low-density amorphous InGaZnO$_{4}$ (4.75 g/cm³), O atom (bonded to 1 Ga and 2 Zn; 3.62 Å from the defect) at an O vacancy (charge +2; the missing O was bonded to 1 In and 2 Ga; nearest metals In at 2.5 Å, Ga at 2.6 Å, Ga at 2.8 Å, Zn at 3.3 Å and Zn at 3.3 Å) | r²SCAN (remark: not checked against measurements; a learned potential made the glass; without the cell's charged background, about 0.2 eV higher per unit of positive charge; with the core hole its sign may differ) | initial-state O 1s binding-energy shift (relative to its element's mean in the defect-free film): 0.75 eV | initial-state O 1s binding-energy shift (relative to the same atom without the defect): 0.17 eV